Computed values

r2SCAN shifted to the HSE06 gap run on Rb₂CuCdF₆ [P4/mmm] finished: ordinary refractive index at 589 nm = 1.52, real part of the refractive index for E ∥ c at 589 nm = 1.48
r2SCAN+rVV10 shifted to the HSE06 gap run on MgSe₂O₆F₂ [P-3] finished: ordinary refractive index at 589 nm = 1.67, real part of the refractive index for E ∥ c at 589 nm = 1.55
r2SCAN+rVV10 shifted to the HSE06 gap run on SrBi₂SnS₆ [R3] finished: ordinary refractive index at 589 nm = 3.58, real part of the refractive index for E ∥ c at 589 nm = 3.48
r2SCAN+rVV10 shifted to the HSE06 gap run on C₁₂HNF₁₀ [C2] finished: n (λ = 589 nm, E at 32° to c) = 1.53, nb(589 nm) = 1.77, index of refraction at 18° to the a-axis for a wavelength of 589 nm = 1.99
r2SCAN shifted to the HSE06 gap run on RbZn₂P₃O₁₀ [C2/c] finished: index of refraction at 18° to the a-axis for a wavelength of 589 nm = 1.53, nb(589 nm) = 1.54, n (λ = 589 nm, E at 44° to c) = 1.55
r2SCAN+rVV10 shifted to the HSE06 gap run on CsRb₂SrBr₅ [Immm] finished: index of refraction for a-polarized light (589 nm) = 1.65, nb(589 nm) = 1.64, real part of the refractive index for E ∥ c at 589 nm = 1.65
r2SCAN+rVV10 shifted to the HSE06 gap run on Cs₂GdScSe₄ [P-3m1] finished: ordinary refractive index at 589 nm = 2.61, real part of the refractive index for E ∥ c at 589 nm = 2.45
r2SCAN+U shifted to the HSE06 gap run on NiCoCm₂O₆ [R-3] finished: ordinary refractive index at 589 nm = 4.74, real part of the refractive index for E ∥ c at 589 nm = 4.51
r2SCAN+U shifted to the HSE06 gap run on CaSnVF₆ [P-31c] finished: ordinary refractive index at 589 nm = 1.68, real part of the refractive index for E ∥ c at 589 nm = 1.66
r2SCAN shifted to the HSE06 gap run on hollandite titanium(IV) oxide finished: ordinary refractive index at 589 nm = 2.17, real part of the refractive index for E ∥ c at 589 nm = 2.39; vs experiment: TiO2 (phase not stated): refractive index = 2.71 (single crystal, at 1530 nm, along c); TiO2 (rutile, P42/mnm): refractive index = 2.62 (at 589 nm, in the basal plane, natural mineral)
r2SCAN shifted to the HSE06 gap run on calcium metastannate (CaSnO₃) [Imma] finished: index of refraction for a-polarized light (589 nm) = 1.94, nb(589 nm) = 1.95, real part of the refractive index for E ∥ c at 589 nm = 1.96
r2SCAN+rVV10 shifted to the HSE06 gap run on ScInSnI6 [P312] finished: ordinary refractive index at 589 nm = 2.75, real part of the refractive index for E ∥ c at 589 nm = 2.58
r2SCAN+rVV10 shifted to the HSE06 gap run on K(NH₃)₂Cl [C2/c] finished: index of refraction at 15° to the a-axis for a wavelength of 589 nm = 1.56, nb(589 nm) = 1.57, n (λ = 589 nm, E at 41° to c) = 1.59
r2SCAN shifted to the HSE06 gap run on Ba₃Ir₂O₉ [R-3c] finished: ordinary refractive index at 589 nm = 2.64, real part of the refractive index for E ∥ c at 589 nm = 3.07
r2SCAN+rVV10 shifted to the HSE06 gap run on C₂H₂Cu₃I₂N₃ [P2/c] finished: nb(589 nm) = 2.10, index of refraction at 33° to the a-axis for a wavelength of 589 nm = 2.15, n (λ = 589 nm, E at 49° to c) = 2.24
r2SCAN shifted to the HSE06 gap run on NaTiO(PO4) [P21/c] finished: RI (589 nm, ⊥ bc plane) = 1.82, nb(589 nm) = 1.84, real part of the refractive index for E ∥ c at 589 nm = 2.07
r2SCAN+rVV10 shifted to the HSE06 gap run on C7H5O2I [P21] finished: refractive index n for 589 nm light polarised nearly normal to the b–c plane = 1.84, nb(589 nm) = 2.19, n (λ = 589 nm, E at 9° to c) = 2.53
r2SCAN+rVV10 shifted to the HSE06 gap run on Pb₂Bi₂Te₄S [P-3m1] finished: ordinary refractive index at 589 nm = 7.08, real part of the refractive index for E ∥ c at 589 nm = 6.58
r2SCAN+U shifted to the HSE06 gap run on K₂V₃O₈ fresnoite finished: ordinary refractive index at 589 nm = 1.97, real part of the refractive index for E ∥ c at 589 nm = 1.95
r2SCAN+U+rVV10 shifted to the HSE06 gap run on AgCrF₆ [P-1] finished: refractive index at 589 nm in a direction 4° from the b axis = 2.07, n (λ = 589 nm, E at 43° to c) = 2.15, index of refraction at 58° to the a-axis for a wavelength of 589 nm = 2.34
r2SCAN shifted to the HSE06 gap run on BaGaON [Pca2₁] finished: index of refraction for a-polarized light (589 nm) = 2.13, nb(589 nm) = 2.22, real part of the refractive index for E ∥ c at 589 nm = 2.15
r2SCAN shifted to the HSE06 gap run on Ti₄Fe₈GeSi₃ [R-3m] finished: ordinary refractive index at 589 nm = 5.27, real part of the refractive index for E ∥ c at 589 nm = 5.26
r2SCAN+rVV10 shifted to the HSE06 gap run on BaMg₅Bi₄ [P-3m1] finished: ordinary refractive index at 589 nm = 4.71, real part of the refractive index for E ∥ c at 589 nm = 4.15
r2SCAN shifted to the HSE06 gap run on yttrium dioxycarbonate (Y₂O₂(CO₃)) [Ama2] finished: index of refraction for a-polarized light (589 nm) = 1.88, nb(589 nm) = 1.81, real part of the refractive index for E ∥ c at 589 nm = 1.86
r2SCAN shifted to the HSE06 gap run on Nd₄Si₃S₁₂ [R3c] finished: ordinary refractive index at 589 nm = 2.59, real part of the refractive index for E ∥ c at 589 nm = 2.60
r2SCAN shifted to the HSE06 gap run on RaZn(CO₃)F₂ [P6₃/m] finished: ordinary refractive index at 589 nm = 1.70, real part of the refractive index for E ∥ c at 589 nm = 1.60
r2SCAN shifted to the HSE06 gap run on CoSb2-type rhodium diphosphide finished: index of refraction at 15° to the a-axis for a wavelength of 589 nm = 4.65, nb(589 nm) = 4.91, n (λ = 589 nm, E at 37° to c) = 5.12
r2SCAN shifted to the HSE06 gap run on β-BIBO finished: n (λ = 589 nm, E at 48° to c) = 1.88, nb(589 nm) = 1.92, index of refraction at 42° to the a-axis for a wavelength of 589 nm = 1.92; vs experiment: BiB3O6 (C2): refractive index = 1.757 (single crystal, at 1064 nm, least principal value, 298 K)
r2SCAN shifted to the HSE06 gap run on CaCu₃O₄ [Cmmm] finished: index of refraction for a-polarized light (589 nm) = 2.83, nb(589 nm) = 2.69, real part of the refractive index for E ∥ c at 589 nm = 1.86
r2SCAN shifted to the HSE06 gap run on K3PO4 [Pnma] finished: index of refraction for a-polarized light (589 nm) = 1.55, nb(589 nm) = 1.54, real part of the refractive index for E ∥ c at 589 nm = 1.55; vs experiment: refractive index = 1.5
r2SCAN+U shifted to the HSE06 gap run on Mn5Cr3O16 [Cm] finished: n (λ = 589 nm, E at 32° to c) = 2.63, index of refraction at 32° to the a-axis for a wavelength of 589 nm = 2.83, nb(589 nm) = 2.89
r2SCAN+U shifted to the HSE06 gap run on Mg₂Fe₇O₁₂ [C2/c] finished: index of refraction at 48° to the a-axis for a wavelength of 589 nm = 1.87, n (λ = 589 nm, E at 29° to c) = 2.36, nb(589 nm) = 2.37